With r²SCAN, we obtain for lead impurity at the CSL Σ9 (221)[1-10] symmetric tilt boundary in fcc aluminum (Al-site substitution, d = 2.5 Å from the GB plane, GB area per solute 0.96 nm²) (remark: this method missed its lab check) an energy change on moving the solute from a substitutional site in bulk Al to the segregation site of -0.50 eV.